First-principles data

Task: estimate the DFT-r2SCAN result for tetragonal YTi₂Ir₂ in I4/mmm, no. 139.
Answer: volume 19.2 Å³ per atom

Q: What does DFT-r2SCAN give for tetragonal CaIr₂AlSi in P4/nmm, no. 129?
A: The plasma frequency is 4.27 eV, the rms Fermi velocity is 6.35 ×10⁵ m/s, the resistivity times mean free path is 17.7 ×10⁻¹⁶ Ω m², the lowest plasma frequency is 4.20 eV, the highest plasma frequency is 4.41 eV and the resistivity times mean free path along best axis is 17.4 ×10⁻¹⁶ Ω m².